Calculated properties

We ran HSE06 hybrid DFT on the N$_{O}$–Na$_{i}$ pair in alpha-quartz silicon(IV) oxide (charge +1, spin 1/2, about C1 symmetry, nucleus: Si with 3 O at 1.59 to 1.63 Å and 1 N at 1.72 Å, 1.72 Å from the atom with the most spin) (remark: the isotropic part lacks core polarization) and found that its ²⁹Si A-tensor principal component of least magnitude is 36.7 MHz, its median-magnitude eigenvalue of A(²⁹Si) is 37.1 MHz and its largest-magnitude principal value of the ²⁹Si hyperfine tensor is 38.4 MHz.
When the N$_{O}$–Si$_{Zn}$ pair in wurtzite zinc monoxide (charge state +1, Cs symmetry) is calculated with PBEsol at r2SCAN's lattice, the average distance between the defect Si atom and 3 neighboring O atoms is 1.700 angstrom and the length of the defect's N-Si bond is 1.702 angstrom.
We ran HSE06 hybrid DFT on the Nb$_{Zr}$–F$_{i}$ pair in monoclinic zirconium(IV) oxide (charge -1, spin 1/2, about C1 symmetry, nucleus: F with 3 Zr at 2.19 to 2.40 Å and 4 O at 2.29 to 2.45 Å, part of the defect, 3.31 Å from the atom with the most spin) (remark: in a test radical the isotropic part was over 25% off the all-electron value) and found that its Fermi contact hyperfine constant for ¹⁹F is -3.36 MHz and its ¹⁹F dipolar hyperfine coupling T (A∥ = A$_{iso}$ + 2T) is 2.62 MHz.
We ran r2SCAN with HSE06 band edges on the point defect W$_{i}$ in cubic lanthanum sesquioxide (Ia$\bar{3}$) (remark: a lower state may be missing; a further charge may be stable) and found that its upper limit of the stable charge-state range is 6 e and its q$_{min}$ (lowest stable charge state) is 0.00 e.
When an ordered monolayer of the phosphonic acid C11H26NO3P (R-PO(OH)2 → RPO3H* + ½ H2, R = 11-aminoundecyl) on adsorbate-free Ni(111) surface (Γ = 3.21 molecules nm⁻², 1/cell) is calculated with BEEF-vdW on rev-vdW-DF2 geometries (remark: not checked against measurements), the ΔE$_{rxn}$ per molecule (vs uncoated surface + gas, negative if favourable) is -1.74 eV and the work function of the bare surface is 5.28 eV.
When interstitial bromine (Br$_{i}$) diffusion in Cu (copper) (Fm$\bar{3}$m) (migrating bromine ejects and replaces a lattice copper atom, exposed to HBr and H$_2$ at 1 bar each, for a hypothetical dilute solution that forms no compound) is calculated with r2SCAN+rVV10 + harmonic transition-state theory on rescaled r2SCAN geometries and vibrations (remark: not checked against measurements; the small cell strains the interstitial, raising its energy; the small cell strains the saddle, raising its energy; one saddle of the network is mostly a move of host atoms, with an assumed prefactor; one hop wasn't confirmed by a DFT saddle, so a barrier may be higher), the common logarithm of the permeability coefficient in atoms per metre per second at 100 °C is -70.2, the common logarithm of the permeability coefficient in atoms per metre per second at 400 °C is -31.0 and the common logarithm of the permeability coefficient in atoms per metre per second at 800 °C is -12.8.
We ran r2SCAN molecular dynamics on the recoil ejection of Cl from the surface of HCl-modified hydroxylated m-HfO$_2$($\bar{1}$11) (2.3 terminal + 2.3 bridging OH/nm², plus 0.8 HCl/nm²) (PKA: outermost Cl with 1 Cl–Hf bond to the surface, E$_{PKA}$ = 6.114 eV, direction: outward normal, cell: 1.31 nm², temperature: 0 K, one trajectory) and found that its potential energy change at 10.3 fs is 0.69 eV, its potential energy change at 19.3 fs is 1.42 eV, its potential energy change at 29.8 fs is 2.08 eV, its potential energy change at 40.3 fs is 2.56 eV and its potential energy change at 52.3 fs is 3.00 eV.
When B-doped Si$_3$Ge (P-4m2, 1.04% of Si sites substituted, 3.8×10²⁰ cm⁻³) (ordered alloy, neutral-dopant supercell, site adjacent to 4 Si atoms, cell held at the pristine r2SCAN lattice, -42m point symmetry at the site, spin-orbit coupling omitted) is calculated with r2SCAN meta-GGA (remark: the same calculation in HSE06 missed its lab check; another form is close in energy, and other methods may prefer it), the calculated host band gap change from the same number of free holes alone (jellium countercharge, no dopant atoms) is 0.008 eV, the conductivity effective mass of the undoped host with an equal hole concentration in jellium is 0.324 m_e and the ħω_p (unscreened, undoped host with jellium background, equal hole density) is 1.27 eV.
We ran DD-PBE0 on HSE06 geometries on the W$_{Hf}$–O$_{i}$ pair in HfZrO$_4$ (hafnium zirconate) (Pc) (polar orthorhombic phase, Hf and Zr in alternate (001) planes, charge +1, spin 1/2, about C1 symmetry, nucleus: W with 7 O at 1.91 to 2.10 Å, part of the defect, 1.95 Å from the atom with the most spin) (remark: this charge is never the stable one) and found that its spin density integrated over the atom's Voronoi cell is -0.028 electrons.
When the gas-phase abstraction reaction between Sc(N(CH$_3$)$_2$)3 and CH$_3$ producing Sc(CH$_3$NCH$_2$)(N(CH$_3$)$_2$)2 plus CH$_4$ is calculated with transition-state theory with Eckart tunneling on ωB97M-V//ωB97X-D3(BJ) (remark: not checked against measurements), the base-10 logarithm of the limiting high-pressure rate constant k$_∞$ in cm³ molecule⁻¹ s⁻¹ at 100 °C is -14.5, the base-10 logarithm of the limiting high-pressure rate constant k$_∞$ in cm³ molecule⁻¹ s⁻¹ at 200 °C is -14.2, the base-10 logarithm of the limiting high-pressure rate constant k$_∞$ in cm³ molecule⁻¹ s⁻¹ at 300 °C is -13.9 and the base-10 logarithm of the limiting high-pressure rate constant k$_∞$ in cm³ molecule⁻¹ s⁻¹ at 400 °C is -13.8.
We ran r2SCAN meta-GGA on an O atom (bonded to 4 Zn; 3.51 Å from the defect) at interstitial H (charge -1; as a hydroxyl; nearest metals Ga at 2.2 Å, Ga at 2.5 Å, Zn at 2.6 Å, Zn at 2.6 Å and Zn at 2.9 Å) in amorphous Ga-Zn-O with Ga:Zn = 1:5 (remark: such values missed their lab check; a learned potential made the glass; it may ionize in a larger cell; metals trap two of the electrons, and in HSE06 such forms are almost never as stable as charge +1) and found that its ¹⁷O C_Q is -2.99 MHz and its quadrupolar asymmetry parameter η$_Q$ is 0.45.
We ran RPBE//rev-vdW-DF2 on the reaction AlH3* + CuI* → AlH3I* + Cu* on Al/Cu-terminated η2-CuAl(001) (axes b < c < a) (remark: this method puts whole depositions too far uphill) and found that its reaction energy with each species adsorbed separately is 0.21 eV.
When S_Ta at the 1/2⟨111⟩ edge dislocation in Ta (elemental tantalum) (Im$\bar{3}$m) (b = 1/2⟨111⟩, line direction ⟨112⟩, slip plane (110), defect spacing of 8.0 Å along the line) is calculated with DFT (PBEsol) (remark: the same calculation in r2SCAN missed its lab check), the E$_b$ to the dislocation, positive if attractive is 1.62 eV.
We ran HSE06 on r2SCAN+rVV10 geometries on (Ga, Gd)-codoped AlN in the rocksalt structure (4.17% and 4.17% of cation sites, respectively) (zero stress, one Al$_{44}$Ga$_2$Gd$_2$N$_{48}$ special quasirandom structure (SQS)) (remark: not checked against measurements; 4f levels left out) and found that its valence band offset relative to the wurtzite phase (anion-aligned) is 0.80 eV and its conduction band minimum relative to that of the wurtzite phase, anion-aligned is 0.56 eV.
When a 3-layer stack of α-In2Se3-type In2S3 (fourfold side down) in AbBcA BcCaB CaAbC stacking (sites labeled bottom to top, uppercase for anions and lowercase for cations) is calculated with rev-vdW-DF2 (remark: not checked against measurements; rough, as the gap is nearly or fully closed), the electrostatic potential difference (vacuum above minus vacuum below) is -2785.6 mV and the out-of-plane polarization P_2D (positive upward) is -24.664 pC/m.
We ran r2SCAN with HSE06 band edges on the point defect Si$_{S}$ in zinc blende ZnS (remark: a further charge may be stable) and found that its upper limit of the stable charge-state range is 4 e and its q$_{min}$ (lowest stable charge state) is -2 e.
When the reactant complex (RC) for the insertion reaction IrCl(CO)$_3$ + SiF$_2$ → Ir(SiClF$_2$)(CO)$_3$ in the gas phase (multiplicity = 1) is calculated with ωB97X-D3(BJ), the scissile Ir–Cl bond distance is 2.43 angstrom, the MBO of the Ir–Cl bond that breaks in the reaction is 0.61, the distance between the Ir and Si atoms that become bonded in the reaction is 2.20 angstrom, the MBO(Ir–Si) for the bond formed during the reaction is 1.21, the distance between the Si and Cl atoms that become bonded in the reaction is 4.19 angstrom and the MBO(Si–Cl) for the bond formed during the reaction is 0.07.
We ran r2SCAN-D4/SMD//B3LYP-D4 on the aqueous cleavage of the Si-O bond of Si(OH)3-OAl(OH)2(H2O) (a cluster model of a silicate of Al) by H3PO4 (3 further explicit waters, etchant at 1 mol/L, associative path) (remark: this method missed its lab check; includes the metal's uptake of water; the metal may hold too few waters; forms with a further bridge, which can be much lower, were left out) and found that its complexation free energy at 25 °C (reactant complex minus separated reactants) is -36.4 kJ/mol, its G(TS1) − G(separated reactants) for Si–O bond formation with H transfer at 25 °C is 8.2 kJ/mol, its G(adduct intermediate) − G(separated reactants) at 25 °C is 7.6 kJ/mol and its free energy of the second transition state (Si–O bond breaking) relative to the isolated reactants at 25 °C is 29.8 kJ/mol.
When an H atom (of a hydroxyl; nearest O at 0.971 and 2.05 Å; its O has Ga at 1.91 Å (which has 5 O), Ga at 1.91 Å (6 O)) at interstitial H (charge +1; as a hydroxyl; nearest metals Ga at 2.3 Å, Ga at 2.4 Å, Ga at 2.7 Å, Ga at 2.9 Å and Ga at 3.1 Å) in amorphous Ga-Zn-O with Ga:Zn = 5:1 is calculated with HSE06 on r2SCAN geometries (remark: such values missed their lab check, which had only other elements; a learned potential made the glass), the C_Q(²H) is 0.274 MHz and the quadrupolar asymmetry parameter η$_Q$ is 0.10.
We ran G0W0@r2SCAN + r2SCAN relaxation energies on Nb on Zn's site in Zn4SeS3 (P-43m) (an ordered alloy) (remark: less sure for a partly filled d or f shell; an unsure finite-size correction; the host's gap may be too narrow; not converged with the cell's size; not checked against measurements) and found that its (3+/2+) charge transition level above the VBM is 0.57 eV.
We ran r2SCAN ΔSCF on an O atom (neighbours Zn at 1.87 Å (which has 4 O), Zn at 1.90 Å (4 O), Zn at 1.93 Å (4 O); 2.41 Å from the defect) at an O vacancy holding one H (charge +1; as H on metal; the missing O was bonded to 1 Ga and 3 Zn; nearest metals Zn at 1.7 Å, Zn at 2.1 Å, Ga at 2.7 Å, Zn at 2.7 Å and Ga at 3.5 Å) in amorphous In-Ga-Zn oxide (In:Ga:Zn = 1:3:6) (remark: not checked against measurements; a learned potential made the glass; without the cell's charged background, about 0.2 eV higher per unit of positive charge) and found that its O 1s binding energy relative to the average for oxygen in the defect-free film is -0.23 eV.
When the reaction Mo((CH3)3CN)2(N(CH3)2)2* + O* → Mo(CH3C(CH2)(CH3)N)((CH3)3CN)(N(CH3)2)2* + OH* on Mo(321) precovered with 7.8 O per nm² (1.67 nm² of surface per periodic cell) is calculated with optB88-vdW//rev-vdW-DF2 (remark: the same calculation in rev-vdW-DF2 missed its lab check on clean surfaces' barriers; the layer rearranges into a higher form than its reference, and a lower one may exist; the clean surface's cell may differ in width), the transition-state energy relative to that on the clean surface, both referenced to the gas phase is 1.64 eV.
When the cleavage of the Si–O bond by aqueous OH⁻ in the SiF$_3$-OSiH$_3$ cluster model of SiO$_2$ (2 additional explicit water molecules, 1 M etchant, associative mechanism) is calculated with ωB97M-V/SMD//B3LYP-D4 (remark: this method missed its lab check), the complexation free energy at 25 °C (reactant complex minus separated reactants) is 30.0 kJ/mol, the ΔG(INT1, adduct) at 25 °C relative to separated reactants is -89.8 kJ/mol, the free energy of the second transition state (formation of the Si–O bond) relative to the isolated reactants at 25 °C is -60.4 kJ/mol, the Gibbs free energy of the second intermediate (adduct) relative to the separated reactants at 25 °C is -60.6 kJ/mol, the G$_{rel}$ of TS3 (breaking Si···O bond, 2 H transfers, zero at separated reactants, 25 °C) is -17.7 kJ/mol and the relative free energy of the product complex (PC) at 25 °C, with the sum of the isolated reactants set to zero is -87.6 kJ/mol.
We ran r2SCAN molecular dynamics on one impact of a neutral 50 eV Ar atom on H/Si(111) at 1 ML on top Si sites with 7.8 H atoms per nm² swapped for F (polar angle 0°, aim 0.1 Å from highest Si, trajectory clearing F at 1.6 Å above the top by 0.10 Å and Si at the top by 0.10 Å, T$_{slab}$ = 0 K, at F$_{max}$ on the projectile) (remark: the slab is thin for this impact; one trajectory, not a mean) and found that its projectile depth below the topmost host atom (negative if above) is -2.51 angstrom.